DD-PBE0 on HSE06 geometries gives Tc_{Al} in 2H-AlN (charge +1, spin 1/2, about Cs symmetry, nucleus: Al with 4 N at 1.87 to 1.91 Å, 3.16 Å from the atom with the most spin, mean of 2 alike) a quadrupole coupling eQVzz/h of ²⁷Al of 3.92 MHz and a net spin on the atom (in its Voronoi cell) of 0.006 electrons. r²SCAN on HSE06 geometries predicts that Moᵢ in α-Al₂O₃ (charge +1, spin 1/2, about Ci symmetry, nucleus: Al with 6 O at 1.80 to 2.17 Å and 1 Mo at 2.26 Å, 2.26 Å from the atom with the most spin, mean of 2 alike) has a quadrupole coupling eQVzz/h of ²⁷Al of -10.7 MHz and a net spin on the atom (in its Voronoi cell) of 0.001 electrons.